DFT results

We ran HSE on In replacing Sn in tetragonal rutile tin dioxide and found that its ε(+/0) − E_v is 0.27 eV, its E_c − ε(+/0) is 2.57 eV, its ε(0/-) − E_v is 0.53 eV and its E_c − ε(0/-) is 2.31 eV.
We ran HSE on I replacing Te in hexagonal gallium telluride (#194) (remark: further charges may be stable) and found that its ε(+/-) − E_v is 0.79 eV and its E_c − ε(+/-) is 0.10 eV.
When Ba hopping between interstitial positions in Ba3In2O6 (#139) (ion charge: 2, path: the easiest) is calculated with HSE06 on a learned potential's paths, the migration barrier is 0.62 eV.
We ran r²SCAN on distrontium rhodate (Sr2RhO4) (#142) and found that its total magnetic moment per atom is 0.14 Bohr magnetons per atom.
When the (20-1) surface of SrCa6Ag2 (C2/m) (ending in Ca over Ca and Ca) is calculated with r²SCAN, the E_vac − E_F is 2.86 eV.
We ran r²SCAN on a (116) slab of Ca2YW2O8(AsO4) (#88) (O termination above O, O and O, from the bulk band edges) and found that its VBM depth below vacuum is 7.98 eV.
When K replacing Mo in 2H-molybdenum disulphide is calculated with HSE, the ε(0/-) − E_v is 0.36 eV, the E_c − ε(0/-) is 1.09 eV, the ε(-/2-) − E_v is 0.70 eV and the E_c − ε(-/2-) is 0.75 eV.
When a Cd-site vacancy in ordered Cd0.5Zn0.5S (#26) is calculated with r²SCAN with HSE06 band edges (remark: further charges may be stable), the ε(-/2-) − E_v is 1.16 eV and the E_c − ε(-/2-) is 1.46 eV.
We ran HSE on BeZnSi2P4(101) (#82) (a half-occupied layer of Zn termination above P, from the bulk band edges) and found that its VBM depth below vacuum is 5.78 eV.
When a self-trapped hole polaron in TiGe2O6 (#15) is calculated with r²SCAN, the self-trapping energy E_ST is 0.80 eV, the energy level above the valence band maximum is 2.46 eV, the distortion energy E_dist is 1.59 eV and the barrier height for site-to-site hopping is 0.34 eV.
When F on O's site next to Ge on La's site in hexagonal La2O3 (P-3m1) is calculated with HSE, the association energy (F_O[+] + Ge_La[+] ⇌ (F_O–Ge_La)[2+], energy released on pairing) is 0.25 eV, the association energy (F_O[+] + Ge_La[-] ⇌ (F_O–Ge_La)[0], energy released on pairing) is 0.38 eV and the association energy (F_O[-] + Ge_La[3-] ⇌ (F_O–Ge_La)[4-], energy released on pairing) is 1.70 eV.
When NaVSe2(10-14) (#166) (Se termination above NaV) is calculated with r²SCAN, the magnetization integrated within the sphere around each topmost V atom is 1.73 Bohr magnetons.
We ran HSE on Sr6CaZr(BO3)6(10-11) (#148) (O termination above B, from the bulk band edges) and found that its electron affinity is 1.59 eV.
When a neutral P-site vacancy in beta-lithium phosphate (under phosphorus-rich conditions) is calculated with r²SCAN, the formation energy E_f is 14.12 eV.
We ran r²SCAN on cubic Laves phase TmAl2(100) (a half-occupied layer of Tm termination above 2 Al) and found that its mean tensile surface stress (τ_11 + τ_22)/2 is 1.1 N/m.
We ran r²SCAN on Zr4GeP(100) (#124) (Zr termination above Ge) and found that its E_vac − E_F is 2.80 eV.
When a (21-30) slab of copper hydride (CuH) (#186) (CuH termination above CuH, from the bulk band edges) is calculated with HSE, the electron affinity is 3.55 eV.
When TbIrIn(11-21) (#189) (IrIn termination above Tb and, on the other side, 2 Ir termination above 2 Tb) is calculated with r²SCAN, the averaged surface energy E_surf is 1.20 J/m2 and the average of the principal surface stresses (mean of both faces, tension positive) is 1.3 N/m.
We ran r²SCAN on La5Ti5O17(100) (#58) (O (out of 5 O) termination above 4 O (out of 5 O) and O) and found that its displacement of surface oxygen atoms away from the middle of the slab is -0.12 Å.
We ran r²SCAN on a self-trapped hole in CsNbB2O6 (Pmn21) and found that its self-trapping energy E_ST is 0.85 eV, its energy level above the valence band maximum is 2.51 eV, its distortion energy E_dist is 1.66 eV and its barrier height for site-to-site hopping is 0.39 eV.
We ran r²SCAN+rVV10 with HSE06 band edges on Ca replacing La in LaPS4 (#142) (under growth conditions most conducive to the defect, on the 8a site at (0, 0.25, 0.38)) and found that its formation energy for E_F in the middle of the band gap is 0.02 eV.
We ran r²SCAN on MgZn2-type ErOs2(0001) (a half-occupied layer of Os termination above Er) and found that its E_vac − E_F is 2.77 eV.
When a defect pair of Ga replacing Cd and Ga replacing Cd in zinc-blende cadmium telluride (#216) is calculated with HSE, the ε(2+/0) − E_v is 1.33 eV and the E_c − ε(2+/0) is 0.18 eV.
When Mg replacing Sc in Sc4C3 (#220) is calculated with r²SCAN with HSE06 band edges, the ε(0/-) − E_v is 0.00 eV and the E_c − ε(0/-) is 1.01 eV.
We ran HSE on a Te-site vacancy in ordered Cd0.75Zn0.25Te (#215) and found that its ε(2+/0) − E_v is 0.86 eV and its E_c − ε(2+/0) is 0.86 eV.
We ran r²SCAN+rVV10 with HSE06 band edges on interstitial Pb in rock-salt lead telluride (#225) (remark: further charges may be stable) and found that its zero-phonon transition energy for hole capture by the q = 0 defect is 0.88 eV, its Franck–Condon shift for hole capture at charge 0 is 0.21 eV, its average phonon energy ⟨ħω⟩ for hole trapping at a defect of charge 0 is 9 meV, its classical hole capture barrier from the configuration coordinate diagram (initial charge 0) is 0.56 eV, its photoluminescence peak energy for radiative recombination of a valence-band hole with the defect in charge state 0 is 0.68 eV and its PL FWHM (300 K, hole capture, initial charge 0) is 0.24 eV.
We ran r²SCAN+rVV10 with HSE06 band edges on a Bi-site vacancy in Bi2GeTe4 (#166) (remark: further charges may be stable) and found that its ZPL position for electron capture by a center of charge +3 is 0.60 eV, its lattice relaxation energy for electron capture by the +3 charge state is 0.37 eV, its average phonon energy ⟨ħω⟩ for electron trapping at a defect of charge +3 is 13 meV, its lower bound on the electron–phonon coupling strength (Huang–Rhys S) for electron capture at defect charge +3 is 29.4 and its classical electron capture barrier for charge state +3 is 0.04 eV.
When interstitial O in stillwellite-type barium borophosphate is calculated with r²SCAN with HSE06 band edges, the ε(+/0) − E_v is 0.67 eV, the E_c − ε(+/0) is 6.86 eV, the ε(0/2-) − E_v is 2.99 eV and the E_c − ε(0/2-) is 4.54 eV.
When nickel orthoborate kotoite(001) (Ni termination above 2 O) is calculated with r²SCAN+U, the bulk CBM minus lowest unoccupied surface-state energy is 0.86 eV and the mean tensile surface stress (τ_11 + τ_22)/2 is -0.5 N/m.
When the (11-1) surface of Ca2(O2)F2 (C2/m) (ending in F over O, from the bulk band edges) is calculated with HSE, the VBM depth below vacuum is 6.31 eV.
We ran r²SCAN on Y6Mg5Bi(011) (#71) (a half-occupied layer of Bi termination above Y) and found that its displacement of surface bismuth atoms away from the middle of the slab is -0.33 Å.
When the (100) surface of Sr2ZnGe2OS6 (P-421m) (ending in S over Sr, from the bulk band edges) is calculated with r²SCAN, the electron affinity is 4.19 eV.